Simulation summary

Compound & Space group & System & Functional & Remark & Result \\
\hline
InAl3As4 & P-43m & Au on In's site, an ordered alloy & DFT-r2SCAN & this charge state isn't settled & distance from the Au atom to its nearest neighbour, As (charge +1) 2.49 Å; displacement of the Au atom from the lattice site (charge +1) 0.15 Å; distance from the Au atom to its nearest neighbour, As (charge 0) 2.53 Å; displacement of the Au atom from the lattice site (charge 0) 0.00 Å \\
AlAs₄In₃ & P4̄3m, #215 & Au at the In position, chemically ordered alloy & DD-RSH-CAM & - & distance from the Au atom to its nearest neighbour, As (charge -2) 2.53 Å; displacement of the Au atom from the lattice site (charge -2) 0.04 Å \\